We ran r²SCAN on a cadmium dopant on an aluminum site (CdAl) in CrAlF6 (R-3) (1-in-4 replacement) and found that its unit-cell edge length a is 4.911 angstrom, its c is 13.27 angstrom, its mean dopant–neighbour distance over the 6 closest atoms is 2.146 angstrom and its change in average atomic volume is 3.057 %.

We ran GGA-PBEsol on Fe substituting for Rh in RhCu2 (P-3m1) (1 in 9) and found that its mean density of states in a window of roughly ±0.4 eV centred on E_F is 0.738 states/eV per atom and its highest spin magnetic moment among all atomic sites is 2.727 μ_B.

We ran PET-OMAD-S (machine-learned potential) on RbMgSb (P4/nmm) and found that its formation energy per atom is -0.59 eV atom⁻¹.

We ran r²SCAN on a zinc dopant on a tin site (ZnSn) in YRh2Sn (P4/mmm) (1-in-8 replacement) and found that its unit-cell edge length a is 4.459 angstrom, its c is 3.590 angstrom, its mean dopant–neighbour distance over the 12 closest atoms is 2.923 angstrom and its change in average atomic volume is -1.397 %.

When the (001) ZnSb2 surface (P2_1/c) (12.9-Å-thick slab) is calculated with BEEF-vdW, the computed lowest direct bandgap is 0.724 eV.

We ran GGA-PBEsol on a sulfur dopant on a selenium site (SSe) (site 2 of 3) in a sheet of Hf2PtSe3Te3 (1-in-9 replacement) (remark: doubtful) and found that its electron affinity χ is 4.35 eV.

We ran HSE on a neutral silicon monovacancy (VSi) (site 2 of 4) in Sr4Zn2AlSi5 (P-6m2) (supercell of 36 atoms) and found that its mean density of states in a window of roughly ±0.4 eV centred on E_F is 0.240 states/eV per atom.

We ran r²SCAN+D3(BJ) on a neutral Ge vacancy (4-fold site) in Sr2Mg4InGe3 (P-4m2) (30-atom cell) and found that its mean density of states in a window of roughly ±0.4 eV centred on E_F is 0.247 states/eV per atom.

We ran HSE on a neutral Ag vacancy in WPd2Ag (P4/mmm) (32-atom cell, from the pure elements) (remark: doubtful: it includes the strain energy of another functional's geometry) and found that its formation energy E_f is 1.20 eV.

When the (101) Nb5Cr4Fe surface (P4/mmm) (9.0-Å-thick slab) is calculated with r²SCAN, the ⟨d_NN⟩ is 2.627 angstrom, the film thickness (nucleus to nucleus) is 8.602 angstrom and the smallest interatomic separation is 2.510 angstrom.

We ran HSE on the (100) V2Pd5 surface (C2/c) (12.1-Å-thick slab) (remark: doubtful: it includes the strain energy of another functional's geometry) and found that its surface energy γ is 1.44 J/m2.

When a gallium dopant on a tin site (GaSn) in RbCrSnSe4 (Pm) (1-in-4 replacement) is calculated with r²SCAN, the unit-cell edge length a is 6.493 angstrom, the b-axis length is 3.788 angstrom, the c is 8.578 angstrom, the mean dopant–neighbour distance over the 6 closest atoms is 2.610 angstrom and the change in average atomic volume is -1.735 %.

When the (001) Pt6Pd5Ga surface (Immm) (17.5-Å-thick slab) is calculated with r²SCAN, the mean density of states in a window of roughly ±0.2 eV centred on E_F is 1.277 states/eV per atom.

When a titanium dopant on a tin site (TiSn) in SnSb2Te4 (R-3m) (1-in-4 replacement) is calculated with HSE, the computed occupied-unoccupied gap is 0.110 eV, the cell spin magnetic moment is 2 μ_B and the highest spin magnetic moment among all atomic sites is 1.498 μ_B.

We ran vdW-DF on a titanium dopant on a chromium site (TiCr) (site 1 of 2) in Cr3Se4 (P-1) (1-in-12 replacement) and found that its mean density of states in a window of roughly ±0.4 eV centred on E_F is 0.458 states/eV per atom, its spin polarisation in the vicinity of the Fermi level is -11.30 %, its cell spin magnetic moment is 2.384 μ_B and its highest spin magnetic moment among all atomic sites is 3.549 μ_B.

When Ti5Ge3 (P6_3/mcm) is calculated with GGA-PBEsol, the mean density of states in a window of roughly ±0.4 eV centred on E_F is 0.739 states/eV per atom.